First-principles data

V6Sn2O (P-3m1) by HSE06 hybrid DFT (remark: doubtful: it includes the strain energy of another functional's geometry) -> formation enthalpy -0.60 eV/atom
BaGa2Te4 (P4/nbm) by r2SCAN+D3(BJ)-ATM -> formation enthalpy -0.94 eV/atom
ScZr3N (Pm-3m) by DFT (PBEsol) -> formation enthalpy -0.79 eV/atom
YScSbAsO8 (I-4m2) by MACE-MPA-0 (machine-learned potential) -> formation enthalpy -2.39 eV/atom
Pb3SiGe4 (R3m) by PET-OMAD-S (machine-learned potential) -> formation enthalpy 0.22 eV/atom
Cu2MgSiTe4 (I-42m) by r2SCAN meta-GGA -> formation enthalpy -0.34 eV/atom
CaZnSi (P63/mmc) by DFT (PBEsol) -> formation enthalpy -0.48 eV/atom
RhPd2Sn (P4/mmm) by optB88-vdW -> formation enthalpy -0.35 eV/atom
LiCaP (P-6m2) by r2SCAN meta-GGA -> formation enthalpy -1.04 eV/atom
TaNiGa (F-43m) by MS-PBEl -> formation enthalpy -0.37 eV/atom
Ag4OBrI (I4mm) by DFT (PBEsol) -> formation enthalpy -0.16 eV/atom
HfZrTi2N4 (I4/mmm) by DFT (PBEsol) -> formation enthalpy -1.86 eV/atom
Li2BaZrO4 (I-42m) by DFT (PBEsol) -> formation enthalpy -2.70 eV/atom
In5Al3P5As3 (P3m1) by DFT (PBEsol) -> formation enthalpy -0.29 eV/atom
CaBiPO6 (P312) by DFT (PBEsol) -> formation enthalpy -1.87 eV/atom
Lu2SSe2 (Immm) by DFT (PBEsol) -> formation enthalpy -1.86 eV/atom
SrGaAlS4 (P4/nbm) by HSE06 hybrid DFT -> formation enthalpy -1.44 eV/atom
AgGePSe (R3m) by OFR2 -> formation enthalpy -0.04 eV/atom
CaMg2NSb (P4/mmm) by SCAN+rVV10 -> formation enthalpy -0.91 eV/atom
CaCo3B2 (P6/mmm) by DFT (PBEsol) -> formation enthalpy -0.36 eV/atom
Nb6VPt (Pm-3) by DFT (PBEsol) -> formation enthalpy -0.20 eV/atom
Ti3PtN (Pmmm) by DFT (PBEsol) -> formation enthalpy -1.18 eV/atom
Be2Zn5S5Te2 (R3m) by PET-OMat-S (machine-learned potential) -> formation enthalpy -0.65 eV/atom
Zn8S6SeTe (R3m) by r2SCAN meta-GGA -> formation enthalpy -0.89 eV/atom
Pd2AuZn3 (P4/mmm) by rSCAN (remark: doubtful: it relaxed to a cell whose proportions differ from the given one's by over 8%) -> formation enthalpy -0.46 eV/atom
Na2GaI3 (Immm) by WC -> formation enthalpy -1.10 eV/atom
ordered AlAs0.5Sb0.5 (P3m1) by DFT (PBEsol) -> formation enthalpy -0.23 eV/atom
MgRh2In (Fm-3m) by PET-OMat-S (machine-learned potential) -> formation enthalpy -0.53 eV/atom
Ga3BAs4 (R3m) by PET-OMat-S (machine-learned potential) -> formation enthalpy -0.10 eV/atom
ordered Cs0.5K0.5H (R3m) by r2SCAN meta-GGA -> formation enthalpy -0.25 eV/atom
ordered Ga0.5In0.5Bi (R3m) by SevenNet-l3i5 (machine-learned potential) -> formation enthalpy 0.03 eV/atom
InAl3P3As (P3m1) by DFT-LDA (remark: doubtful: it includes the strain energy of another functional's geometry) -> formation enthalpy -0.45 eV/atom